{"compound": "ZnHfO3", "space_group": "R3c", "system": "-1% (11-20) biaxial strain", "method": "SevenNet-l3i5 (machine-learned potential)", "V/N [Å3/atom]": 11.7}
{"compound": "CsVF5", "space_group": "Pmc2_1", "method": "PBE+U", "magnetic moment per atom [Bohr magnetons per atom]": 0.00}
{"compound": "TiMoSi4", "space_group": "F222", "system": "+3% strain applied along the [001] axis", "method": "DFT-PBE", "lattice parameter a [Å]": 4.662, "b lattice parameter [Å]": 8.190, "c-axis lattice parameter [Å]": 8.817, "volumetric mass density [g/cc]": 5.054, "mean distance to the closest neighbouring atom [Å]": 2.556, "shortest Ti–neighbor distance in the first coordination shell [Å]": 2.599}
{"compound": "SnZnS2", "space_group": "Pm", "method": "DFT (LDA)", "bulk modulus B0 [GPa]": 32}